DFT results

Within DFT (PBE), PbMoCSn (P3m1) is found to have a density of 8.434 g/cm^3, an average nearest-neighbor distance ⟨dNN⟩ of 2.266 Å, a cell parameter a of 3.346 Å, a cell parameter along the c axis of 8.811 Å and an average distance from the Mo site to its first coordination shell of 1.868 Å.

Within PBE+D3(BJ), ordered GaTe0.5Se0.5 (P-6m2) (at 2 GPa) is found to have a cell parameter a of 3.881 Å, a cell parameter along the c axis of 15.80 Å, a density of 5.575 g/cm^3, an average nearest-neighbor distance ⟨dNN⟩ of 2.493 Å, a shortest center-to-vertex distance in the Ga coordination polyhedron of 2.414 Å and a longest Ga–X distance (X = first-shell neighbor) of 2.619 Å.